crystal	symmetry	case	theory	specific surface energy [J m⁻²]
Ca₅Sn₂	Cccm, orthorhombic	(1 1 0) face	r²SCAN	0.69